Simulation summary

We ran PBE+D3(BJ) on ReMo$_{2}$TiS$_{8}$ in P3m1 (remark: doubtful) and found that its density of states within about 0.4 eV of the Fermi level is 0.297 states/eV per atom and its spin polarisation near the Fermi level is 18.29 %.
We ran PET-OMat-S+D3(BJ) (machine-learned potential) on CuK$_{2}$Cl$_{4}$ in P4/mmm (remark: not the ground state) and found that its formation energy is -1.58 eV/atom. In the lab, CuK2Cl4 (phase not stated) shows a formation enthalpy of -1104 kJ/mol (single crystal, 298.15 K).
When WMo$_{3}$S$_{5}$Se$_{3}$ in P3m1 ((0001) biaxial strain, ε = -0.8%) is calculated with PBE+D3(BJ), the energy relative to the unstrained cell is 2.099 meV/atom and the mean in-plane stress, positive in tension is -2.160 GPa.
When Pt$_{3}$Co$_{2}$Si$_{10}$ in I4/mmm ((001) biaxial strain, ε = -2.4%) is calculated with DFT-PBEsol, the calculated band gap is 0.00 eV.
We ran SevenNet-l3i5 (machine-learned potential) on SnHfGe$_{2}$O$_{8}$ in I$\bar{4}$ and found that its shear modulus (Hill average) is 63.97 GPa, its Young's modulus (Hill average) is 172.9 GPa, its elastic constant C11 is 361.3 GPa, its elastic constant C12 is 169.3 GPa, its elastic constant C13 is 125.4 GPa and its elastic constant C33 is 238.2 GPa.
When ZnMnTe$_{2}$ in P$\bar{3}$m1 is calculated with MACE-MPA-0 (machine-learned potential), the lowest optical phonon at the zone centre (negative if imaginary) is 49.39 cm⁻¹.
When CaTlBi in F-43m is calculated with PET-MAD-S 1.6 (machine-learned potential), the formation energy is -0.32 eV/atom.
When omega-Ti is calculated with DFT-PBE (remark: without LO-TO splitting), the highest zone-center phonon frequency is 219 cm-1.
When Mo$_{2}$W in P$\bar{3}$m1 ((0001) biaxial strain, ε = -0.5%) is calculated with DFT-PBEsol, the volume is 15.4 Å³/atom.
When TiSi$_{3}$O$_{8}$ in C2/m is calculated with PET-OMAD-S (machine-learned potential), the volume is 8.5 Å³/atom.
When Bi$_{2}$OSI$_{2}$ in P$\bar{4}$m2 is calculated with rev-vdW-DF2, the hole mass (harmonic mean over directions) is 0.878 m_e.
When ordered In$_{0.5}$Al$_{1.5}$O$_{3}$ in R3 ((11$\bar{2}$0) biaxial strain, ε = +1.5%) is calculated with DFT-PBEsol, the energy relative to the unstrained cell is 4.834 meV/atom and the mean in-plane stress, positive in tension is 5.656 GPa.
We ran DFT-PBE on BiCuK$_{2}$Br$_{6}$ in Fm$\bar{3}$m (at 1 GPa) and found that its mean electron effective mass is 0.28 m_e.
When Mg2Zn3O5 in R3m (-2.4% biaxial strain in the (0001) plane) is calculated with rigid-ion Morse (force field), the volume is 11.5 Å³/atom.
We ran revPBE on In$_{2}$FeLa in Cmmm and found that its volume is 26.1 Å³/atom.
When BaB$_{2}$ZrO$_{6}$ in R$\bar{3}$ ((0001) biaxial strain, ε = +2%) is calculated with optB88-vdW (remark: doubtful), the hole mass (harmonic mean over directions) is 2.250 m_e.
When Pb$_{8}$S$_{2}$Se$_{3}$Te$_{3}$ in Pmm2 (+2% axial strain in the [001] direction) is calculated with DFT (LDA), the energy relative to the unstrained cell is 2.565 meV/atom and the uniaxial stress, positive in tension is 1.335 GPa.
When ordered HgSe$_{0.5}$Te$_{0.5}$ in R3m is calculated with DFT-PBEsol, the density is 7.942 g/cm³, the mean distance to the nearest neighbour is 2.701 Å, the lattice constant a is 4.480 Å, the lattice constant c is 21.93 Å and the mean distance from the Hg site to its 4 nearest neighbours is 2.744 Å.
We ran DFT-PBEsol on GaSc$_{2}$YN$_{4}$ in Cm (at 12 GPa) and found that its hole mass (harmonic mean over directions) is 0.503 m_e.
When ordered Si$_{0.5}$Ge$_{0.5}$ in P$\bar{3}$m1 ((0001) biaxial strain, ε = +1.2%) is calculated with GFN1-xTB (tight binding), the calculated smallest direct gap is 0.603 eV.
We ran PET-OMat-S (machine-learned potential) on HgIr$_{4}$Mn$_{2}$Ge in R$\bar{3}$m ((0001) biaxial strain, ε = -1.5%) and found that its energy relative to the unstrained cell is 6.951 meV/atom and its mean in-plane stress, positive in tension is -4.932 GPa.
We ran DFT (LDA) on a two-dimensional crystal of VTe$_{2}$ and found that its largest spin moment on one atom is 0.004 μB.
When ordered AlSb$_{0.5}$As$_{0.5}$ in P$\bar{4}$m2 is calculated with HSE06@PBE, the calculated band gap is 1.31 eV.
When ordered Ga$_{0.5}$Al$_{0.5}$N in R3m (same cell size and shape as InAlN$_{2}$) is calculated with PET-OMAD-S (machine-learned potential), the shear modulus (Hill average) is 91.57 GPa, the Young's modulus (Hill average) is 203.2 GPa, the elastic constant C11 is 231.2 GPa, the elastic constant C12 is 30.70 GPa, the elastic constant C13 is 8.45 GPa and the elastic constant C33 is 224.7 GPa.